Calculated properties

Within HSE06 hybrid DFT, rhombohedral LaNi2In in R-3m, no. 166 is found to have a volume per atom of 20.0 Å3/atom.
rhombohedral NaZnTeH in R-3m, no. 166 was studied in r2SCAN+D4, where its volume per atom equals 21.3 Å3/atom.
tetragonal RbLiTeO4 in I-4, no. 82 was studied in r2SCAN+D3(BJ)-ATM, where its min. optical phonon freq. at Γ (imag. as negative) equals 88.37 1/cm, its relative permittivity εr (electronic contribution, averaged over directions) equals 2.528, its isotropically averaged refractive index n(λ → ∞) equals 1.590 and its double refraction (ne − no) equals 0.019.
tetragonal NiCoS2 in P-4m2, no. 115 was studied in HSE06 hybrid DFT (remark: not the ground state), where its net magnetization equals 0.72 μB per atom.
monoclinic Sb4Se4ICl3 in Cm, no. 8 was studied in MACE-MPA-0+D3(BJ) (machine-learned potential), where its VRH shear modulus G equals 8.18 GPa, its Young's modulus (Voigt–Reuss–Hill average) equals 21.28 GPa, its ω_max(Γ) of the simulation cell equals 231.3 1/cm, its formation energy referenced to the R-3m phases of SbSeCl and SbSeI equals 2.480 meV per atom and its isotropic Poisson ratio (VRH) equals 0.301.
Within DFT-LDA, hexagonal Zr3Ir2PdAl3 in P-62m, no. 189 is found to have a volume per atom of 16.7 Å3/atom.
tetragonal Mn2AlSi in I4mm, no. 107 was studied in DFT (PBEsol), where its heat of formation equals -0.32 eV atom⁻¹.
Sc2InGaN4 in C2/m was studied in HSE06 hybrid DFT, where its calculated minimum direct band gap equals 3.025 eV.
CsNaPdH2 in I4mm (+0.75% biaxial strain in the (001) plane) was studied in HSE12s, where its calculated minimum direct band gap equals 1.611 eV.
orthorhombic Ga5AlP4Sb2 in Pmm2, no. 25 (ε_biax = +1.5% in the (001) plane) was studied in HSE06 hybrid DFT, where its maximum first-shell bond length around gallium equals 2.622 angstrom and its strain component in the direction normal to (001) equals -1.313 %.
BeZnS2 in P-4m2 was studied in r2SCAN meta-GGA, where its phonon thermal conductivity perpendicular to the c-axis at 300 K equals 30.55 W/(m K) and its c-axis lattice thermal conductivity at 300 K equals 21.02 W/(m K).
trigonal TaPt2S3Se3 in P3m1, no. 156 (-2.4% uniaxial deformation along [1-100]) was studied in r2SCAN+D3(BJ) (remark: without LO-TO splitting), where its maximum zone-center phonon frequency (no LO-TO splitting) equals 345 1/cm.